First-principles data

r2SCAN meta-GGA gives AlCs2GaH6 (No. 12) a formation enthalpy of -0.3 eV atom⁻¹.
HSE06 hybrid DFT predicts that AgPSe2Y2 (No. 164) has a calculated min. direct gap of 2.18 eV.
r2SCAN meta-GGA predicts that GdIr2Sb2Ta (No. 122) has a shear modulus G of 68 GPa and an elastic modulus of 177 GPa.
DFT (PBE) predicts that Al3LiSc2 (No. 166) has a density of 2.71 g/cm³, a cohesive energy per atom of 3.73 eV atom⁻¹ and a density of states at the Fermi level of 0.73 per eV per atom.